HSE06 hybrid DFT predicts that ordered Ba₂Zn₀.₇₅Hg₀.₂₅As₀.₅P₁.₅ in P1 has a calculated band gap of 1.02 eV. HISS gives the (110) facet of ordered Hf₀.₅Ti₁.₅CN in P4mm (film thickness 10.9 Å) a calculated band gap of 0.00 eV. HSE06 hybrid DFT predicts that Ca2RhAl3 in P63/mmc has a calculated band gap of 0.00 eV. HSE06 hybrid DFT predicts that the (101) facet of Al₃Nb₅ in I4/mcm (film thickness 9.1 Å) has a calculated band gap of 0.00 eV.